Task: estimate the transition-state theory on HSE06-D3(BJ)//r2SCAN+rVV10 with a ωB97M-V cluster correction result for the reaction (O)2Si(SiCl3)Cl* + H2O → (O)2Si(SiCl3)(OH)* + HCl (co-reactant's ligand exchange; following O-H* + Si2Cl6 → O-Si(SiCl3)Cl2* + HCl and then O-H* + O-Si(SiCl3)Cl2* → (O)2Si(SiCl3)Cl* + HCl; the grafted Si is bonded to two O of the surface; SiCl3 = trichlorosilyl) on amorphous SiO₂ with a surface OH density of 4.1 nm⁻² (1.45 nm² cell) (remark: r2SCAN+rVV10 missed its lab check on barriers; a higher saddle may lie on the way; one patch of a glass that a learned potential made).
Answer: lg(r/s⁻¹) per vacant site for reaction from the gas phase at 100 °C and 1 Torr -3.1, lg(r/s⁻¹) per vacant site for reaction from the gas phase at 200 °C and 1 Torr -2.2, lg(r/s⁻¹) per vacant site for reaction from the gas phase at 300 °C and 1 Torr -1.6, lg(r/s⁻¹) per vacant site for reaction from the gas phase at 400 °C and 1 Torr -1.2, base-10 logarithm of the forward reaction rate constant (s⁻¹) from the adsorbed complex at 100 °C 1.0 and base-10 logarithm of the forward reaction rate constant (s⁻¹) from the adsorbed complex at 200 °C 3.1